Relaxed structures from a DFT study of interstitial H near the interface of HfO2 on Ga-terminated GaAs(001)

They can include metastable forms and reference structures, such as a clean host or a free molecule. Learned potentials proposed many of the starting structures, and made any amorphous part.

A periodic cell (As80Ga96H5Hf76O174, charge +1), relaxed in HSE06:
431
Lattice="11.3358 11.3358 0 -11.3358 11.3358 0 0.2078 -0.655 27.7449" pbc="T T T"
Ga 5.488 8.236 0.217
Ga -5.808 8.347 0.205
Ga 3.396 10.831 0.189
Ga -8.023 10.884 0.24
Ga 8.278 11.699 0.215
Ga -0.286 3.031 0.335
Ga -2.952 11.683 0.259
Ga 2.558 5.508 0.442
Ga -0.193 14.411 0.386
Ga 0.469 8.116 0.54
Ga -5.422 14.039 0.459
Ga 5.926 14.038 0.454
Ga 2.562 16.906 0.472
Ga 0.419 19.501 0.577
Ga -2.624 5.566 0.71
Ga -2.613 16.915 0.798
As -4.126 9.789 1.516
As 7.178 9.755 1.512
As 4.36 12.609 1.644
As 1.701 9.803 1.738
As -6.986 12.627 1.663
As 9.928 12.698 1.726
As 4.243 18.258 1.747
As 4.225 6.842 1.762
As -9.672 9.828 1.787
As -1.346 12.735 1.757
As 1.344 4.049 1.865
As -4.157 4.17 1.932
As 1.394 15.432 1.92
As -1.182 7.025 1.96
As -4.152 15.484 1.954
As -1.205 18.406 2.021
Ga -2.718 8.516 3.134
Ga -5.515 11.178 3.067
Ga 0.159 11.242 3.07
Ga 5.806 11.169 3.065
Ga -11.223 11.264 3.092
Ga -5.613 5.618 3.217
Ga 2.931 8.337 3.241
Ga 8.582 8.551 3.176
Ga -8.414 14.009 3.155
Ga 2.952 13.995 3.155
Ga -5.611 16.928 3.247
Ga -2.743 2.718 3.278
Ga -8.403 8.351 3.256
Ga -2.71 14.055 3.301
Ga 0.108 5.544 3.368
Ga 0.115 16.901 3.396
As -4.144 7.049 4.558
As 7.179 7.045 4.583
As -6.954 9.819 4.568
As 4.375 9.804 4.567
As -1.275 9.879 4.558
As -9.834 12.629 4.586
As -4.163 12.597 4.594
As 1.521 12.619 4.578
As 7.16 12.594 4.593
As -7.021 15.461 4.603
As 4.332 15.472 4.586
As -1.294 21.23 4.595
As -1.35 4.131 4.701
As 1.546 6.969 4.707
As -1.339 15.479 4.723
As 1.551 18.325 4.728
Ga 0.106 2.71 6.046
Ga -2.787 5.597 6.032
Ga -5.557 8.418 6.01
Ga 0.085 8.427 6.025
Ga 5.762 8.419 6.03
Ga -8.404 11.206 6.001
Ga -2.707 11.242 6.02
Ga 2.934 11.2 6.005
Ga 8.609 11.261 6.044
Ga -5.568 14.049 6.003
Ga 0.123 14.033 6.041
Ga 5.766 14.058 6
Ga 0.083 19.773 6.044
Ga 2.953 5.545 6.085
Ga -2.785 16.934 6.051
Ga 2.965 16.876 6.077
As -1.348 7.009 7.422
As -4.144 9.827 7.415
As 7.175 9.835 7.433
As -6.986 12.638 7.408
As 4.346 12.644 7.406
As 1.527 15.454 7.444
As -1.344 18.344 7.438
As -1.316 1.328 7.481
As 1.514 4.126 7.451
As -4.183 4.158 7.46
As -6.955 6.992 7.454
As 4.363 6.994 7.472
As -9.822 9.825 7.474
As 1.505 9.819 7.469
As -1.306 12.646 7.465
As -4.18 15.484 7.465
Ga 2.966 2.728 8.832
Ga 0.067 5.563 8.809
Ga -2.766 8.412 8.843
Ga 8.564 8.414 8.845
Ga -5.564 11.235 8.833
Ga 5.756 11.254 8.85
Ga 2.969 14.063 8.845
Ga 0.083 16.885 8.807
Ga 0.09 -0.094 8.903
Ga -2.74 2.751 8.89
Ga -5.581 5.582 8.912
Ga 5.754 5.577 8.905
Ga -8.393 8.388 8.882
Ga 2.92 8.396 8.897
Ga 0.086 11.233 8.911
Ga -2.727 14.063 8.881
As 1.516 18.239 10.235
As 1.577 1.335 10.258
As 4.331 4.137 10.296
As -1.329 4.202 10.291
As 1.482 6.92 10.252
As -4.167 7.039 10.304
As 7.16 7.033 10.3
As -6.956 9.833 10.279
As -1.407 9.826 10.282
As 9.933 9.834 10.265
As 4.352 9.851 10.29
As -4.156 12.621 10.279
As 1.566 12.671 10.267
As 7.16 12.657 10.291
As -1.308 15.508 10.282
As 4.33 15.479 10.309
Ga 0.034 19.668 11.527
Ga 0.189 2.798 11.616
Ga 0.003 8.333 11.584
Ga 2.874 5.513 11.725
Ga -2.757 5.633 11.707
Ga 5.763 8.473 11.744
Ga -8.349 11.269 11.697
Ga 2.963 11.285 11.725
Ga -5.569 14.038 11.677
Ga 0.196 14.122 11.657
Ga 5.76 14.072 11.724
Ga -2.749 16.941 11.669
Ga -5.557 8.465 11.765
Ga -2.848 11.174 11.794
Ga 8.483 11.191 11.76
Ga 2.883 16.847 11.757
As -9.834 9.717 12.842
As -1.247 1.354 12.897
As 1.471 9.737 12.884
As -1.249 12.679 12.938
As 4.312 7.003 13.038
As -4.175 4.235 13.132
As -7 6.996 13.058
As -4.161 15.515 13.075
As -1.363 18.357 13.08
As 1.507 4.088 13.24
As -1.393 7.03 13.165
As -6.924 12.669 13.197
As 4.363 12.716 13.222
As 7.054 9.844 13.319
As 1.504 15.434 13.286
As -4.266 9.814 13.373
Ga 11.202 10.923 14.084
Ga -2.732 2.653 14.248
Ga -0.171 10.91 14.167
Ga -2.755 13.962 14.287
Ga 5.517 5.393 14.379
Ga 2.72 8.266 14.36
Ga 2.77 19.645 14.363
Ga 0.244 5.811 14.456
Ga 5.546 16.813 14.512
Ga 0.219 17.176 14.466
Ga 3.226 2.914 14.636
Ga 8.746 8.539 14.556
Ga -2.603 8.532 14.719
Ga 5.99 11.664 14.746
Ga 3.237 14.316 14.727
Ga -5.3 11.659 14.785
O 9.819 10.003 14.934
O 7.546 12.662 14.928
O 1.534 7.018 15.037
O -1.55 10.017 15.045
O -3.74 12.618 15.02
O 1.624 18.297 14.997
O 4.202 4.367 15.262
H 3.232 9.343 15.405
O 4.256 15.742 15.367
H -8.033 9.287 15.452
O -10.729 11.21 15.763
O 0.556 11.23 15.84
O -2.254 2.976 16.036
O 5.939 5.956 16.078
O -2.317 14.363 16.061
O -3.093 19.016 16.147
O -0.206 5.414 16.239
O -5.419 6.094 16.22
O -8.199 13.271 16.167
O 3.125 13.328 16.24
O -0.323 16.853 16.265
O -3.131 7.815 16.372
O -0.455 19.463 16.385
O -0.495 8.131 16.54
O 5.506 9.014 16.554
O -5.478 12.147 16.596
O 5.852 12.11 16.572
O 3.375 7.205 16.919
O -5.918 9.102 16.947
Hf 10.499 10.151 16.933
Hf 7.846 12.809 17.005
Hf 1.351 18.328 17.038
Hf 1.309 6.985 17.121
Hf -0.891 10.239 17.057
Hf -9.635 12.216 17.103
Hf -3.483 12.887 17.137
O 3.385 18.61 17.139
O 0.781 2.705 17.192
Hf 4.182 5.256 17.187
Hf 6.464 7.503 17.216
O 8.812 11.173 17.219
Hf 1.645 12.252 17.177
O 0.795 14.116 17.165
Hf -0.89 3.823 17.28
Hf -0.917 15.135 17.306
Hf 4.205 16.646 17.304
O 3.361 11.127 17.374
O -2.587 11.206 17.382
Hf -4.896 7.603 17.469
Hf 3.74 9.192 17.497
O -7.914 11.111 17.451
O 2.174 16.49 17.607
O 2.18 5.157 17.693
Hf -1.633 18.521 17.69
O 1.559 20.303 17.715
O 1.658 8.948 17.789
Hf -1.649 7.349 17.943
Hf -7.68 9.204 17.954
Hf -6.747 12.813 18.011
Hf 4.554 12.851 18.014
O 0.076 0.208 18.245
O 4.065 3.504 18.23
O -2.088 5.302 18.288
O 0.019 11.627 18.337
O 4.08 14.905 18.325
O -2.159 16.569 18.28
O -2.135 2.352 18.547
O 5.286 6.269 18.538
O -1.969 13.69 18.54
O 6.599 13.46 18.573
O -4.781 13.553 18.624
O -6.075 6.296 18.743
O 7.896 7.71 18.673
O 0.149 18.249 18.749
O -1.172 20.375 18.671
O -1.085 9.161 18.806
Hf 1.998 3.572 18.941
O 0.142 6.919 18.869
O -3.458 7.832 18.943
Hf 1.922 14.947 18.887
O -8.825 12.896 19.039
O 2.468 12.971 19.007
O -0.056 3.899 19.198
O 4.786 8.711 19.175
O -0.069 15.349 19.196
O -6.424 8.755 19.542
O 4.835 11.758 19.61
Hf 0.717 20.151 19.592
Hf 0.86 9.022 19.702
O -6.162 11.821 19.721
Hf -0.873 1.162 19.775
O -8.756 9.993 19.849
O 2.462 7.323 19.983
Hf -1.059 12.452 20.006
O 2.597 10.174 20.137
O 2.451 18.662 20.098
Hf -1.724 4.72 20.181
Hf -1.869 15.826 20.165
Hf 7.579 13.508 20.314
Hf 4.423 6.958 20.373
O 8.726 11.82 20.388
Hf -6.846 6.952 20.601
Hf 7.955 8.168 20.575
O 0.029 21.953 20.644
O 2.384 4.476 20.691
Hf 4.782 10.127 20.706
O -0.004 10.713 20.74
O -3.03 12.115 20.718
Hf -4.785 13.224 20.661
O 2.195 15.897 20.684
O -3.646 4.151 20.833
Hf -3.385 8.09 20.899
O 6.769 9.793 20.935
Hf -9.395 11.493 20.944
O -3.817 15.161 20.879
O 0.72 1.805 20.98
O 5.013 5.083 20.99
O 0.729 13.186 21.021
O -1.613 2.768 21.063
O -2.088 6.521 21.128
Hf -6.402 10.22 21.062
O -2.519 17.606 21.134
O 6.386 7.139 21.18
Hf 2.304 11.879 21.155
O -1.498 14.116 21.187
O 5.031 16.195 21.293
O -4.91 6.884 21.393
O -4.547 9.611 21.425
O 0.212 19.366 21.442
O -0.162 5.099 21.498
Hf 1.469 6.336 21.454
O 0.471 8.16 21.526
O -0.329 16.511 21.523
O 9.17 9.359 21.566
Hf 1.394 17.694 21.551
O -2.141 9.466 21.768
O 3.502 13.563 21.77
O 4.317 8.454 21.878
O -7.716 11.57 21.942
O 6.711 12.552 21.856
O -6.404 13.949 21.904
Hf -4.568 16.684 21.974
O -6.995 8.493 22.069
Hf 7.967 10.938 22.193
O 4.13 11.258 22.243
O -5.266 11.737 22.201
Hf 3.46 15.453 22.266
Hf 0.038 3.177 22.359
Hf 3.804 4.222 22.409
Hf -4.647 5.044 22.416
O 3.255 6.281 22.374
Hf 0.051 14.541 22.421
O 3.245 17.618 22.423
Hf -3.325 10.981 22.532
Hf -0.401 21.084 22.609
Hf -0.257 9.864 22.653
O -9.842 10.456 22.685
O 1.585 10.836 22.759
O 1.898 3.667 23.115
Hf -1.272 6.317 23.104
H -2.929 13.882 23.139
Hf -1.395 17.605 23.081
O 9.774 11.405 23.182
O -1.417 11.492 23.3
O 1.697 15.357 23.275
O -3.354 6.337 23.367
Hf 4.756 12.799 23.391
O -3.679 13.338 23.411
O -3.439 17.582 23.439
O -1.398 4.236 23.452
O 0.741 6.343 23.482
Hf -6.796 12.538 23.493
O 5.492 5.039 23.621
O 6.352 14.467 23.588
O -1.379 15.56 23.579
O 0.621 17.842 23.558
O -1.363 19.615 23.739
Hf 4.054 7.705 23.754
O -1.159 8.304 23.783
O 7.426 10.032 23.843
Hf -7.133 7.552 23.876
O 0.202 2.044 23.982
O -5.788 5.722 24.035
O 0.373 13.386 24.034
O -7.002 10.214 24.238
O 3.937 14.752 24.22
O -7.327 14.467 24.314
O 4.359 9.708 24.419
O -3.694 10.322 24.377
O 2.269 8.287 24.525
O -8.65 12.355 24.454
O 3.018 12.464 24.54
O 5.906 7.728 24.595
O 2.453 19.613 24.636
O -5.394 8.123 24.733
Hf -9.052 10.324 24.689
Hf 2.442 10.419 24.673
O 0.266 10.227 24.829
O 5.981 12.04 24.809
O 0.095 21.497 24.785
O 3.398 6.037 25.049
O -5.52 12.19 25.02
Hf -0.829 0.695 25.088
Hf 1.912 2.853 25.056
Hf 1.988 14.265 25.106
O -1.631 6.181 25.24
Hf 6.166 9.64 25.237
Hf -0.64 12.045 25.188
O 3.337 17.39 25.21
O -2.227 2.123 25.275
Hf -3.879 6.538 25.338
Hf 7.116 13.691 25.331
O -1.714 17.585 25.325
Hf 1.444 6.512 25.374
Hf -5.367 10.039 25.351
Hf -3.871 17.765 25.378
Hf 1.414 17.864 25.435
Hf -1.447 4.176 25.48
O -3.544 4.403 25.507
O 0.664 4.514 25.495
Hf -4.013 13.537 25.488
O -3.548 15.601 25.464
Hf 4.773 4.581 25.636
O -2.006 13.478 25.608
Hf -1.404 15.547 25.608
O 0.645 15.92 25.613
Hf -1.444 20.092 25.639
Hf -1.364 8.807 25.677
Hf 4.791 16.022 25.688
O 7.93 8.329 26.068
O -3.157 8.188 26.229
O 0.481 1.752 26.415
O 9.478 10.648 26.4
O 0.146 7.852 26.531
O -1.653 10.677 26.523
O 0.666 13.153 26.492
O 3.139 3.86 26.63
O -8.862 10.577 26.597
O 2.534 10.612 26.59
O 0.092 19.234 26.552
O 5.85 6.107 26.658
O -5.469 6.246 26.695
O -5.534 14.398 26.658
O 5.742 14.412 26.658
O 3.144 15.229 26.685
O 5.073 9.172 27.159
O -6.287 9.318 27.184
O 7.335 12.32 27.238
O -3.967 12.268 27.259
O -1.28 3.726 27.517
H -3.114 5.913 27.476
O 1.851 6.271 27.465
H -3.096 17.201 27.46
O 1.797 17.653 27.527
O -1.201 15.133 27.634

A periodic cell (As80Ga96H5Hf76O174, charge -1), relaxed in HSE06:
431
Lattice="11.3358 11.3358 0 -11.3358 11.3358 0 0.2078 -0.655 27.7449" pbc="T T T"
Ga -5.378 13.809 0.022
Ga -5.906 8.295 0.224
Ga 5.55 8.275 0.183
Ga -8.062 10.838 0.239
Ga 3.401 10.822 0.241
Ga 8.297 11.675 0.223
Ga -3.069 11.442 0.268
Ga -0.282 3.04 0.372
Ga 2.584 5.505 0.428
Ga -0.209 14.277 0.373
Ga 5.915 13.999 0.473
Ga 2.512 16.857 0.466
Ga 0.441 8.108 0.58
Ga 0.393 19.474 0.566
Ga -2.651 5.556 0.765
Ga -2.58 16.739 0.771
As 7.201 9.748 1.526
As -4.176 9.636 1.589
As -6.972 12.633 1.557
As 4.259 6.851 1.721
As -1.437 12.63 1.714
As 4.362 12.589 1.69
As 9.93 12.689 1.745
As -9.707 9.788 1.798
As 1.698 9.779 1.77
As -4.217 15.3 1.751
As 4.19 18.189 1.772
As 1.371 4.05 1.87
As 1.356 15.359 1.904
As -1.191 7.001 2.005
As 7.163 15.468 1.96
As -1.245 18.333 1.97
Ga -5.55 11.159 3.012
Ga 5.823 11.144 3.082
Ga -11.232 11.235 3.095
Ga 0.115 11.206 3.059
Ga -8.384 13.966 3.102
Ga -5.594 16.825 3.12
Ga 2.95 8.299 3.236
Ga -2.744 8.447 3.196
Ga 8.579 8.491 3.163
Ga -2.767 14.005 3.235
Ga 2.932 13.972 3.166
Ga 5.693 16.913 3.23
Ga -2.74 2.696 3.299
Ga 2.897 19.648 3.261
Ga 0.128 5.522 3.38
Ga 0.085 16.853 3.369
As -6.975 9.798 4.546
As -4.169 18.298 4.523
As -4.17 6.99 4.593
As -1.291 9.846 4.573
As 4.381 9.776 4.568
As -9.82 12.609 4.562
As -4.19 12.558 4.571
As 1.491 12.587 4.564
As 7.166 12.569 4.614
As -7.006 15.43 4.561
As 4.309 15.438 4.605
As -1.302 21.185 4.586
As -1.341 4.113 4.711
As 1.562 6.951 4.717
As -1.381 15.427 4.676
As 1.517 18.276 4.722
Ga 0.124 2.684 6.035
Ga -2.788 5.565 6.049
Ga -5.574 8.407 6.003
Ga 0.091 8.412 6.026
Ga 5.774 8.364 5.995
Ga -8.409 11.185 5.99
Ga -2.724 11.226 6.011
Ga 2.925 11.182 5.987
Ga 8.617 11.221 6.048
Ga -5.568 14.026 5.982
Ga 0.1 14.011 6.016
Ga 5.757 14.032 6.007
Ga -2.789 16.898 6.025
Ga 0.074 19.74 6.044
Ga 2.982 5.516 6.065
Ga 2.945 16.853 6.082
As 1.529 4.11 7.437
As -6.969 6.979 7.449
As -1.348 6.998 7.418
As -4.153 9.811 7.409
As 7.178 9.787 7.422
As -6.987 12.622 7.395
As 4.337 12.615 7.405
As 1.507 15.425 7.437
As -1.355 18.31 7.43
As -1.304 1.303 7.472
As -4.191 4.133 7.464
As 4.376 6.973 7.465
As -9.825 9.802 7.465
As 1.5 9.822 7.464
As -1.314 12.63 7.457
As -4.176 15.461 7.455
Ga 2.978 2.718 8.825
Ga 0.078 5.555 8.79
Ga -2.762 8.409 8.841
Ga -5.563 11.229 8.827
Ga 5.764 11.226 8.837
Ga 2.961 14.043 8.841
Ga 0.082 16.867 8.809
Ga 0.102 -0.112 8.902
Ga -2.739 2.729 8.874
Ga -5.579 5.579 8.907
Ga 5.778 5.567 8.903
Ga -8.391 8.381 8.884
Ga 2.929 8.405 8.868
Ga 8.572 8.386 8.854
Ga 0.079 11.232 8.919
Ga -2.715 14.055 8.877
As 1.472 6.956 10.212
As 1.522 18.225 10.229
As 1.59 1.324 10.252
As 4.343 4.14 10.281
As -1.34 4.201 10.258
As -4.164 7.041 10.298
As 7.184 7.008 10.327
As -6.951 9.83 10.276
As -1.42 9.833 10.295
As 4.362 9.837 10.285
As 9.945 9.816 10.267
As -4.141 12.614 10.265
As 7.172 12.634 10.281
As 1.561 12.668 10.282
As -1.299 15.496 10.295
As 4.337 15.462 10.292
Ga 0.053 19.658 11.534
Ga 0.175 2.798 11.57
Ga -0.007 8.339 11.594
Ga -2.744 5.642 11.701
Ga 2.887 5.576 11.656
Ga 5.778 8.469 11.749
Ga -8.327 11.273 11.707
Ga 2.974 11.277 11.722
Ga -5.534 14.048 11.653
Ga 0.207 14.129 11.692
Ga 5.782 14.07 11.712
Ga 2.901 16.834 11.745
Ga -2.71 16.925 11.715
Ga -5.538 8.481 11.771
Ga -2.864 11.179 11.824
Ga 8.502 11.184 11.765
As -9.807 9.705 12.842
As -1.225 1.353 12.891
As 1.489 9.726 12.886
As -6.975 6.983 13.027
As 4.33 7 13.036
As -1.255 12.687 12.962
As -4.156 4.246 13.122
As 1.451 4.211 13.102
As -4.143 15.491 13.1
As -1.306 18.347 13.115
As -1.437 7.071 13.184
As -6.91 12.729 13.168
As 4.386 12.714 13.203
As 7.073 9.833 13.325
As 1.538 15.458 13.306
As -4.324 9.869 13.414
Ga 11.216 10.903 14.074
Ga -2.703 2.671 14.241
Ga -0.165 10.901 14.156
Ga 3.139 3.055 14.42
Ga 5.534 5.388 14.393
Ga -8.488 8.327 14.357
Ga 2.746 8.262 14.375
Ga -2.771 13.925 14.355
Ga -5.743 5.523 14.526
Ga 0.217 5.858 14.458
Ga 0.314 17.227 14.541
Ga 8.765 8.522 14.573
Ga 6.018 11.678 14.732
Ga 3.295 14.336 14.717
Ga -2.679 8.574 14.77
O 9.82 9.997 14.915
Ga -5.347 11.797 14.869
O 7.555 12.695 14.912
O 1.542 7.026 15.038
O -1.54 10.009 15.039
O -3.678 12.53 15.101
O 1.74 18.322 15.076
O 4.176 4.385 15.224
H -7.872 9.297 15.392
H 3.297 9.328 15.406
O 4.339 15.737 15.366
O -10.746 11.194 15.748
O 0.584 11.215 15.821
O -8.654 13.348 15.767
O -2.237 3.003 16.027
O 5.979 5.913 16.099
O -2.346 14.385 16.109
O -0.186 5.403 16.231
O -5.4 6.19 16.218
O 3.164 13.307 16.198
O -3.019 19.014 16.182
O -0.267 16.869 16.282
O -3.158 7.883 16.446
O -0.325 19.526 16.424
O -0.488 8.126 16.543
O 5.564 8.938 16.613
O 5.871 12.11 16.554
O -5.514 12.462 16.651
O 3.393 7.18 16.922
Hf 10.491 10.211 16.933
O -5.819 9.273 17.012
Hf -0.865 10.229 17.042
Hf -9.617 12.259 17.015
Hf 7.858 12.842 17
Hf 1.321 6.965 17.129
Hf 1.697 12.25 17.135
O 0.834 14.129 17.127
Hf 1.534 18.453 17.127
Hf 4.189 5.22 17.183
O 8.779 11.187 17.19
O -7.867 11.27 17.238
Hf -0.914 3.853 17.326
Hf 6.536 7.44 17.276
Hf -3.45 12.881 17.259
Hf -0.879 15.16 17.286
Hf 4.281 16.664 17.31
O 3.577 18.701 17.275
O 0.74 2.721 17.355
O 3.386 11.093 17.353
O -2.567 11.196 17.378
Hf 3.793 9.151 17.537
Hf -4.969 7.673 17.584
O 2.253 16.548 17.598
O 2.194 5.14 17.704
Hf -1.511 18.608 17.73
O 1.705 8.92 17.794
O 1.747 20.41 17.781
Hf -1.656 7.383 17.964
Hf 4.594 12.81 18.02
Hf -7.525 9.483 18.097
O 0.063 0.253 18.192
O -7.266 14.796 18.211
O -2.062 16.653 18.24
O -2.095 5.345 18.314
O 0.067 11.625 18.292
Hf -6.661 12.756 18.259
O 4.1 14.877 18.286
O -2.114 2.379 18.545
O -1.943 13.675 18.519
O 5.292 6.197 18.562
O 6.616 13.474 18.563
O 7.968 7.784 18.702
O -1.067 20.459 18.683
O -5.967 6.128 18.79
O -1.024 9.187 18.809
Hf 1.994 14.961 18.839
O 0.273 18.327 18.789
Hf 1.965 3.544 18.933
O 0.156 6.937 18.868
O -3.44 7.872 18.99
O -8.765 12.88 19.026
O 2.481 12.961 18.989
O -4.7 13.286 19.023
O -0.063 4.007 19.232
O 4.801 8.638 19.224
O -0.02 15.332 19.174
O -6.411 11.106 19.324
O -6.249 8.539 19.545
O 4.945 11.643 19.537
Hf 0.834 20.307 19.632
Hf 0.917 8.982 19.704
Hf -0.771 1.166 19.793
Hf -0.887 12.466 19.941
O 2.487 7.3 20.035
O -8.706 10.078 19.961
Hf -1.72 16.079 20.138
O 2.56 18.699 20.115
Hf -1.702 4.75 20.216
O 2.652 10.149 20.154
Hf 7.644 13.519 20.295
Hf 4.46 6.871 20.423
O 8.797 11.844 20.382
Hf -6.788 6.821 20.613
Hf 7.99 8.172 20.629
O -3.646 15.596 20.621
O 2.278 15.958 20.602
O 2.291 4.515 20.677
Hf 4.792 10.087 20.736
O 0.172 10.742 20.742
O -2.665 11.908 20.68
O 0.175 22.097 20.655
O -3.611 4.153 20.877
O 0.787 1.914 20.975
Hf -3.361 8.041 20.95
Hf -6.267 10.078 21.029
Hf -3.898 13.519 20.954
O -2.099 17.921 21.015
O -1.589 2.782 21.07
O 4.977 4.924 21.137
O 6.448 6.994 21.078
O 6.764 9.77 21.074
Hf -9.136 11.705 21.087
O 0.687 13.236 21.073
O -1.682 14.181 21.144
O -2.041 6.54 21.174
Hf 2.233 11.813 21.207
O -4.853 6.771 21.396
O 5.052 16.092 21.383
Hf 1.473 6.345 21.528
O 0.507 8.166 21.542
O 9.235 9.459 21.542
Hf 1.471 17.768 21.527
O 0.403 19.522 21.493
O -0.173 5.1 21.587
O -0.204 16.5 21.559
O -2.061 9.428 21.718
O -4.506 9.511 21.674
O -5.109 11.99 21.836
O 6.767 12.599 21.838
O -7.777 13.433 21.769
O 3.431 13.519 21.78
O 4.371 8.37 21.91
O -6.886 8.366 22.095
Hf -4.622 16.577 22.13
O -7.537 11.049 22.174
Hf 8.005 10.981 22.198
O 4.135 11.265 22.222
Hf 3.384 15.415 22.24
Hf 3.566 4.012 22.275
Hf -0.008 3.164 22.415
O 3.236 6.212 22.444
Hf -4.626 4.98 22.475
Hf -3.266 10.922 22.521
Hf -0.101 14.545 22.48
O 3.252 17.563 22.462
Hf -0.332 21.218 22.603
Hf -0.224 9.83 22.674
O -4.69 14.55 22.745
O -9.878 10.817 22.805
O 1.612 10.795 22.825
H -3.157 12.901 23.006
Hf -1.311 17.73 23.04
O 1.767 3.82 23.248
Hf -1.281 6.298 23.166
O 9.812 11.498 23.196
O -3.365 17.805 23.199
O -1.363 11.433 23.287
O 1.619 15.284 23.254
O -3.358 6.332 23.407
Hf -6.824 12.45 23.449
Hf 4.683 12.799 23.422
O -1.432 4.221 23.528
O 0.715 6.382 23.555
O -1.408 15.687 23.607
O 0.69 17.906 23.557
O 6.322 14.442 23.655
O -1.298 19.719 23.694
Hf 4.08 7.671 23.8
O -1.162 8.298 23.798
O 5.618 5.556 23.926
Hf -7.05 7.535 23.923
O 7.487 10.224 23.933
O 0.238 2.051 24.04
O 0.289 13.373 24.047
O -5.751 5.742 24.099
O -7.189 14.608 24.168
O 3.889 14.765 24.208
O -3.57 10.238 24.368
O 5.935 7.977 24.543
O 4.307 9.778 24.45
O -6.898 10.443 24.537
O 2.27 8.299 24.564
O -8.551 12.464 24.574
O 2.962 12.478 24.556
Hf -4.02 13.918 24.599
O 2.546 19.686 24.623
Hf -8.992 10.388 24.745
O -5.216 12.304 24.665
O -5.376 8.195 24.837
Hf 2.393 10.41 24.768
O 0.121 21.522 24.81
O 0.22 10.243 24.874
O 5.883 12.06 24.876
Hf -0.812 0.695 25.119
Hf 1.893 2.914 25.12
Hf 7.354 6.598 25.136
Hf 1.908 14.257 25.091
O 3.392 6.093 25.19
Hf -0.789 12.06 25.182
O -3.595 15.842 25.184
O 3.351 17.402 25.242
O -1.761 17.761 25.244
O -2.231 2.124 25.337
O -1.671 6.202 25.303
Hf 6.133 9.848 25.265
Hf 1.44 6.541 25.431
Hf -3.923 6.576 25.37
O -2.191 13.582 25.366
Hf 7.111 13.69 25.368
Hf 1.434 17.898 25.43
O -3.574 4.395 25.548
Hf -5.164 10.18 25.501
Hf -1.477 4.194 25.554
O 0.63 4.549 25.607
Hf 4.841 4.649 25.623
O 0.574 15.986 25.607
Hf -1.451 20.085 25.614
Hf -1.378 8.811 25.686
Hf -1.514 15.721 25.655
Hf 4.769 15.991 25.696
O 7.914 8.408 26.052
O -3.176 8.222 26.29
O -5.345 14.326 26.339
O 9.522 10.649 26.441
O 0.493 1.794 26.453
O 0.599 13.088 26.453
O 0.105 19.231 26.541
O 3.202 3.839 26.634
O 0.133 7.873 26.574
O -1.68 10.667 26.561
O -5.491 6.2 26.732
O 5.945 6.189 26.659
O -8.983 10.587 26.662
O 2.519 10.646 26.679
O 5.72 14.39 26.695
O 3.094 15.204 26.668
O -4.356 11.539 27.145
O -6.378 9.231 27.232
O 5.086 9.223 27.183
O 7.298 12.252 27.245
H -2.819 16.859 27.202
H -3.136 5.901 27.53
O 1.825 6.264 27.522
O 1.796 17.641 27.538
O -1.312 3.71 27.581
O -1.178 14.974 27.579
